vanadium diselenide (VSe$_2$) [P$\bar{3}$m1, trigonal], two-dimensional crystal, 1 layer thick; PBE+D3(BJ) (remark: not the ground state; doubtful); net spin moment 0.2 μB per atom
MgHgSeTe [R3m], (11-20) surface, 6.7 Å film; HSE06@PBE; E$_{vac}$ − E$_{CBM}$ 3.6 eV